| crystal | symmetry | case | functional | surface energy [J/m^2] |
|---|---|---|---|---|
| Al$_{4}$N$_{3}$P (11$\bar{2}$0) surface | P3m1, trigonal | 8.2 Å thick film | GGA-PBEsol | 1.0 |